First-principles data

LDA gives InGa5N5As [Cm, #8] an electronic density of states near the Fermi level (within about 0.4 eV) of 0.050 states/eV per atom.